Simulation summary

Within DFT (PBEsol), Nb substituting for Sc (4-fold site) in Sc2CrC2 in C2/m (1 in 12) is found to have a substitution energy of -0.2 eV.

A two-dimensional structure of CdHgTe2 was studied in HSEsol, where its calculated widest gap near the Fermi level equals 2.334 eV and its calculated gap between filled and empty levels equals 2.334 eV.